compound & system & method & remark & result \\
\hline
non-crystalline GeSe$_2$ & reaction Ge-Se + HBr → Ge-Br + H-Se of one molecule with one Ge-Se bond, one bond selected for low E$_{TS}$, r = 2.5 Å, CN(attacked Ge) = 3 Se, CN(leaving Se) = 2 Ge, θ(Ge–Se–Ge) = 93° & rev-vdW-DF2 on r2SCAN+rVV10 geometries & barely checked against measurements; a learned potential made the glass; probably about 0.2 eV too low, to judge by coupled cluster on molecules & barrier height ΔE‡ relative to the infinitely separated molecule and glass 0.01 eV; energy barrier relative to the most stable pre-reaction complex at the bond 0.50 eV \\
(111) surface of germanium with one H atop every top-layer Ge atom & etch step (*Ge)2GeI2 + I(g) → (*Ge)GeI3 + *Ge• (I• breaking the Ge-Ge back bond; once the site has reacted with 1 HI), 1.25 nm² surface cell & HSE06-D3(BJ)//r2SCAN+rVV10 & this method missed its lab check on barriers; its electronic state is in doubt; semilocal DFT tends to lower or remove radicals' barriers; without the halogen atom's spin-orbit coupling & saddle-point energy relative to the separated reactants -0.21 eV \\
low-k organosilicate glass (SiCOH) with a 1:3 CH3:Si ratio (Si$_{30}$C$_{10}$O$_{55}$H$_{30}$ supercell) & reaction Si-O + CH3OH → Si-OCH3 + H-O of one molecule with one Si-O bond, attack on Si bonded to 4 O, cleaving one typical 1.62 Å bond to O that bridges 2 Si at 136° & PBE0-D3(BJ) on r2SCAN+rVV10 geometries & barely checked against measurements; the glass is a bond-switching model; probably about 0.2 eV too low, to judge by coupled cluster on molecules; the highest of 2 saddles & barrier height ΔE‡ relative to the infinitely separated molecule and glass 1.60 eV; energy barrier relative to the most stable pre-reaction complex at the bond 1.54 eV \\
amorphous WO3 & reaction W-O + HCl → W-Cl + H-O of one molecule with one W-O bond, at one 1.69 Å bond picked as typical, with the attacked W bonded to 5 O, and the leaving O to 1 W & r2SCAN+rVV10 & barely checked against measurements; a learned potential made the glass; its cells are open ones, with large voids; probably about 0.2 eV too low, to judge by coupled cluster on molecules; the search is unsure in glasses with a metal; the attacked bond doesn't fully break & barrier height ΔE‡ relative to the infinitely separated molecule and glass 0.52 eV; energy barrier relative to the most stable pre-reaction complex at the bond 0.50 eV \\
fluorinated monoclinic ZrO$_2$($\bar{1}$11) surface at a F coverage of 18.0 nm⁻² & ligand transfer F* + TiCl4 → Cl* + TiFCl3, which hands Cl to a top Zr atom (originally bonded to 5 F and 3 O; already with 2 Cl in place of as many F), 1.33 nm² surface cell & ωB97M-V//r2SCAN+rVV10 & r2SCAN+rVV10 missed its lab check on barriers; a lower path may exist; other bonds change too; the products lie above the transition state; the saddle covers only part of the step; the starting surface has a lower form; the surface is metastable, as it has a lower form & saddle-point energy relative to the separated reactants -0.43 eV \\
amorphous La2Si2O7 & reaction Si-O + NH3 → Si-NH2 + H-O of one molecule with one Si-O bond, lowest found in a search over such bonds & PBE0-D3(BJ) on r2SCAN+rVV10 geometries & barely checked against measurements; a learned potential made the glass; probably about 0.2 eV too low, to judge by coupled cluster on molecules; the search is unsure in glasses with a metal; includes a lasting rearrangement of the glass & barrier height ΔE‡ relative to the infinitely separated molecule and glass 0.48 eV \\
normal-density amorphous SiO$_2$ generated by bond switching & reaction Si-O + HCl → Si-Cl + H-O of one molecule with one Si-O bond, one bond selected for low E$_{TS}$, r = 1.64 Å, CN(attacked Si) = 4 O, CN(leaving O) = 2 Si, θ(Si–O–Si) = 113° & rev-vdW-DF2 on r2SCAN+rVV10 geometries & barely checked against measurements; the glass is a bond-switching model; probably about 0.2 eV too low, to judge by coupled cluster on molecules & barrier height ΔE‡ relative to the infinitely separated molecule and glass 0.72 eV; energy barrier relative to the most stable pre-reaction complex at the bond 0.97 eV \\
non-crystalline Al$_2$SiO$_5$ & reaction Si-O + HCl → Si-Cl + H-O of one molecule with one Si-O bond, attack on Si bonded to 4 O, cleaving one typical 1.63 Å bond to O that bridges 2 Si at 137° & r2SCAN on r2SCAN+rVV10 geometries & barely checked against measurements; a learned potential made the glass; other bonds change too; probably about 0.2 eV too low, to judge by coupled cluster on molecules; the search is unsure in glasses with a metal; includes a lasting rearrangement of the glass & barrier height ΔE‡ relative to the infinitely separated molecule and glass 2.10 eV \\
amorphous Hf2Si2O5N2 & reaction Hf-N + H2 → Hf-H + H-N of one molecule with one Hf-N bond, mean over 3 typical bonds & r2SCAN on r2SCAN+rVV10 geometries & barely checked against measurements; a learned potential made the glass; probably about 0.2 eV too low, to judge by coupled cluster on molecules; the search is unsure in glasses with a metal; at some sites the attacked bond doesn't fully break; at some sites the product is barely a minimum; at some sites a higher saddle may lie on the way; at some sites it includes a lasting rearrangement of the glass & barrier height ΔE‡ relative to the infinitely separated molecule and glass 2.14 eV \\
amorphous GeSe & reaction Ge-Se + H2 → Ge-H + H-Se of one molecule with one Ge-Se bond, at one 2.4 Å bond picked as typical, with the attacked Ge bonded to 2 Se and 2 Ge, and the leaving Se to 2 Ge at an angle of 96° to the bond & r2SCAN on r2SCAN+rVV10 geometries & barely checked against measurements; a learned potential made the glass; probably about 0.2 eV too low, to judge by coupled cluster on molecules & barrier height ΔE‡ relative to the infinitely separated molecule and glass 2.21 eV; energy barrier relative to the most stable pre-reaction complex at the bond 2.05 eV \\
non-crystalline As$_2$Se$_3$ & reaction As-Se + HCl → As-Cl + H-Se of one molecule with one As-Se bond, at one 2.4 Å bond picked as typical, with the attacked As bonded to 3 Se, and the leaving Se to 1 Se and 1 As at an angle of 97° to the bond & PBE0-D3(BJ) on r2SCAN+rVV10 geometries & barely checked against measurements; a learned potential made the glass; other bonds change too; probably about 0.2 eV too low, to judge by coupled cluster on molecules; the highest of 2 saddles; includes a lasting rearrangement of the glass & barrier height ΔE‡ relative to the infinitely separated molecule and glass 0.98 eV \\
hydrogenated silicon-rich silicon nitride (SRN, a-SiN:H, H atomic fraction 13%) represented by Si$_{52}$N$_{56}$H$_{16}$ & reaction Si-H + NH3 → Si-NH2 + H2 of one molecule with one Si-H bond, at one 1.48 Å bond picked as typical, with the attacked Si bonded to H at 1.48, N at 1.75, N at 1.76 and Si at 2.25 Å, and the leaving H to 1 Si & PBE0-D3(BJ) on r2SCAN+rVV10 geometries & barely checked against measurements; the glass is a bond-switching model; probably about 0.2 eV too low, to judge by coupled cluster on molecules & barrier height ΔE‡ relative to the infinitely separated molecule and glass 1.20 eV; energy barrier relative to the most stable pre-reaction complex at the bond 1.66 eV \\
β-Si3N4(0001) with 6.0 NH2 and 6.0 NH per nm² & etch step (*N)2(*NH)Si(OH) + HCl(g) → (*N)2(*NH)SiCl + H2O(g) (HCl replacing OH), 1.50 nm² cell & HSE06-D3(BJ)//r2SCAN+rVV10 & r2SCAN+rVV10 missed its lab check on barriers; a higher saddle may lie on the way & saddle-point energy relative to the separated-reactant asymptote 1.44 eV; reverse barrier from the adsorbed products 1.67 eV \\
fluorinated bixbyite Y2O3(111), with 3.1 F per nm² & ligand transfer F* + Al(CH3)3 → CH3* + AlF(CH3)2, which hands CH3 to a top Y atom (originally bonded to 3 O and 3 F), 1.94 nm² cell & ωB97M-V//r2SCAN+rVV10 & r2SCAN+rVV10 missed its lab check on barriers; a higher saddle may lie on the way; a lower path may exist; the barrier may be largely the molecule's release from another site; the saddle may be that of another motion & saddle-point energy relative to the separated reactants 0.38 eV; reverse barrier from the adsorbed products 2.44 eV \\
non-crystalline GeS$_2$ & reaction S-S + H2O → S-OH + H-S of one molecule with one S-S bond, typical homopolar bond of 2.02 Å, target S with 1 S and 1 Ge neighbours, departing S with 1 S and 1 Ge neighbours, making 105° with the bond & r2SCAN+rVV10 & barely checked against measurements; a learned potential made the glass; probably about 0.2 eV too low, to judge by coupled cluster on molecules; the highest of 2 saddles & barrier height ΔE‡ relative to the infinitely separated molecule and glass 2.36 eV; energy barrier relative to the most stable pre-reaction complex at the bond 2.73 eV \\
a-SiC:H (42 at.% H, Si$_{40}$C$_{44}$H$_{60}$) & reaction Si-Si + HBr → Si-Br + H-Si of one molecule with one Si-Si bond, one typical site, d(Si–Si) = 2.39 Å, attacked Si coordination 1 H + 2 C + 1 Si, leaving Si coordination 2 C + 2 Si, angles to the bond at the leaving atom 95°, 115°, 130° & r2SCAN+rVV10 & barely checked against measurements; the glass is a bond-switching model; probably about 0.2 eV too low, to judge by coupled cluster on molecules; the highest of 2 saddles & barrier height ΔE‡ relative to the infinitely separated molecule and glass 2.38 eV; energy barrier relative to the most stable pre-reaction complex at the bond 1.84 eV \\
BPSG oxide with atomic ratios B/Si = 3/14 and P/Si = 2/14 (simulation cell Si$_{28}$B$_6$P$_4$O$_{75}$) & reaction P=O + HCl → P(Cl)-OH of one molecule with one P=O bond, at a representative 1.45 Å P=O bond, attack at the P of the PO₄ unit with bonds of 1.45, 1.56, 1.56 and 1.58 Å, double-bond O linked to 1 P & r2SCAN on r2SCAN+rVV10 geometries & barely checked against measurements; the glass is a bond-switching model; probably about 0.2 eV too low, to judge by coupled cluster on molecules; includes a lasting rearrangement of the glass & barrier height ΔE‡ relative to the infinitely separated molecule and glass 1.08 eV \\
amorphous CaMgSi2O6 & reaction Mg-O + NH3 → Mg-NH2 + H-O of one molecule with one Mg-O bond, lowest found in a search over such bonds & PBE0-D3(BJ) on r2SCAN+rVV10 geometries & barely checked against measurements; a learned potential made the glass; probably about 0.2 eV too low, to judge by coupled cluster on molecules; the search is unsure in glasses with a metal; not counting bonds whose product is barely a minimum & barrier height ΔE‡ relative to the infinitely separated molecule and glass 0.79 eV \\
non-crystalline GeO$_2$ & reaction Ge-O + HCl → Ge-Cl + H-O of one molecule with one Ge-O bond, attack on Ge bonded to 4 O, cleaving one typical 1.75 Å bond to O that bridges 2 Ge at 126° & rev-vdW-DF2 on r2SCAN+rVV10 geometries & barely checked against measurements; a learned potential made the glass; probably about 0.2 eV too low, to judge by coupled cluster on molecules; the highest of 2 saddles & barrier height ΔE‡ relative to the infinitely separated molecule and glass 0.65 eV; energy barrier relative to the most stable pre-reaction complex at the bond 0.90 eV \\
P-doped amorphous SiO2 (PSG) with eight Si atoms for every P atom (simulation cell Si$_{32}$P$_4$O$_{74}$) & reaction Si-O + CH3OH → Si-OCH3 + H-O of one molecule with one Si-O bond, single site chosen for low TS energy, bond length: 1.63 Å, attacked Si coordination: 4 O, leaving O coordination: 1 P + 1 Si, bond angle at that O: 155° & r2SCAN on r2SCAN+rVV10 geometries & barely checked against measurements; the glass is a bond-switching model; probably about 0.2 eV too low, to judge by coupled cluster on molecules & barrier height ΔE‡ relative to the infinitely separated molecule and glass 0.60 eV; energy barrier relative to the most stable pre-reaction complex at the bond 0.76 eV \\
amorphous InGaZnO4 with 6.9 OH per nm² & reaction O-TaCl4* + H2O → O-TaCl3(OH)* + HCl (co-reactant's ligand exchange; following O-H* + TaCl5 → O-TaCl4* + HCl; the grafted Ta is bonded to one O and one OH of the surface), 1.16 nm² cell & RPBE//r2SCAN+rVV10 & r2SCAN+rVV10 missed its lab check on barriers; a higher saddle may lie on the way; one patch of a glass that a learned potential made & ΔE$_{TS}$ with reactants at infinite separation as reference 0.54 eV; reverse reaction barrier, largest minimum-to-saddle-point rise 0.55 eV \\